Computed values

Within DFT (PBEsol), a sheet of 3R-MoS2 (space group R3m) (1 layer) is found to have a mean electron mass of 0.44 electron masses.

Sr2NF (space group R-3m, #166) was studied in DFT (PBE), where its mean electron mass equals 0.33 electron masses.

LaLuAl2O6 (space group Imm2, #44) was studied in DFT (PBEsol), where its mean electron mass equals 0.84 electron masses.

Within PBEsol+D3, a sheet of In2SeS (space group P-3m1) (2 layers) is found to have a mean electron mass of 0.16 electron masses.

Within DFT (PBEsol), Ga5PAs4 (space group R3m, #160) is found to have a mean electron mass of 0.04 electron masses.

NaAgGeS3 (space group P21, #4) was studied in r2SCAN meta-GGA, where its mean electron mass equals 0.32 electron masses.

A two-dimensional (2D) nanosheet of Nb2O5 (space group P21/m, #11) (2L) was studied in PBE+D3(BJ), where its mean electron mass equals 0.73 electron masses.

Cd3CoSeS3 (space group Amm2) was studied in DFT (PBE), where its mean electron mass equals 2.81 electron masses.